Computed values

compound & space group & system & theory & remark & formation energy [eV/atom] \\
\hline
La9Pd4Pt2 & P1 & - & r²SCAN & - & -0.82 \\
WMoSe4 & Pmma & freestanding sheet, thickness 1 layer & PET-OMAD-S+D3(BJ) (machine-learned potential) & - & -0.47 \\
Si4Ge3Sn & Pm & - & GGA-PBEsol & - & 0.07 \\
TiMoSi2 & Imm2 & - & GGA-PBEsol & - & -0.47 \\
Sn4SSe7 & C2 & - & PET-MAD-S 1.6 (machine-learned potential) & - & -0.39 \\
SnGe2Si5 & Cm & - & GGA-PBEsol & - & 0.07 \\
CoNiSi & Pnma & - & GGA-PBEsol & - & -0.55 \\
Sc3AlIn2N6 & Cm & - & MS2 & doubtful: it includes the strain energy of another functional's geometry & -1.10 \\
MgZnSSe & P3m1 & - & GGA-PBE & - & -0.99 \\
YScAlN3 & P2/m & - & DFT-LDA & doubtful: it includes the strain energy of another functional's geometry & -1.82 \\
TiSiN2O & Cc & - & MACE-MPA-0 (machine-learned potential) & - & -1.74 \\
TaWMoAs2P & Cm & - & GGA-PBE & - & -0.32 \\